DFT results

compound  case  theory  remark  result
a shorted capacitor of wurtzite Al0.67Sc0.33N (0001) between Al(111) electrodes  12 cation planes thick, ordered alloy with zigzag chains of the rarer cation, fcc Al strained to fit the film, abrupt single-domain model  r2SCAN+rVV10  this method missed its lab check; an electrode reconstructed; includes any change in the interface's bonding  electron barrier change ΔΦn upon polarization switching (away from the electrode minus toward it) -0.21 eV; thick-film-scaled change in the interfacial barrier EC − EF on ferroelectric switching (P away from minus toward the electrode) -0.21 eV; effective screening length of the electrodes -0.009 Å
InGaZnO4 with an amorphous structure  O atom (neighbours Ga at 1.85 Å (which has 4 O), Ga at 1.89 Å (4 O), Zn at 1.93 Å (4 O)), defect-free quenched configuration #5, spectral broadening 1 eV, measured ZnO peak used as the energy calibration standard  LAK with a full core hole on r2SCAN geometries  not checked against measurements; a learned potential made the glass  σ_abs at the only O K-edge peak 1.25 Mb